DFT results

Task: estimate the BEEF-vdW result for CoAl2 [P4/mmm].
Answer: average DOS within approximately ±0.4 eV of the Fermi level 0.465 states/eV per atom

Task: estimate the HSE06 result for neutral Mg on the Ti site (Mg<sub>Ti</sub>) in rhombohedral Mg<sub>2</sub>Ti<sub>3</sub>AlS<sub>8</sub> [R-3m] (28 atoms per supercell).
Answer: average DOS within approximately ±0.4 eV of the Fermi level 0.102 states/eV per atom, spin polarization ratio near the Fermi energy 65.84 %, total spin moment per cell 4 Bohr magnetons and maximum local spin moment 0.837 Bohr magnetons